Sc2InAlN4 (space group R-3m) (+2% uniaxial strain along [0001], other dimensions held) was studied in PBEsol, where its average nearest-neighbour interatomic distance equals 2.201 Å, its shortest center-to-vertex distance in the Al coordination polyhedron equals 2.146 Å and its maximum distance from Al to its first-shell neighbors equals 2.146 Å.
Li4CaBi2 (space group R-3m) (on the lattice of Li4CaSb2) was studied in PBEsol, where its average nearest-neighbour interatomic distance equals 2.812 Å and its average Bi-site bond length (10 nearest neighbors) equals 2.976 Å.